## NaLaThRuAsO₂Te in P4/nmm
DFT-r2SCAN results
average volume per atom: 20.2 A^3/atom

## BeGaAsTe in P3m1
HSE06 with spin-orbit coupling where it matters, over all directions results
electron band mass: 0.12 m_e

## Bi₂SF₄ in R3̄m
HSE06+D3 results
calculated band gap Eg: 3.25 eV

## AgBiTi2O6 in R3
DFT-r2SCAN results
calculated band gap Eg: 2.40 eV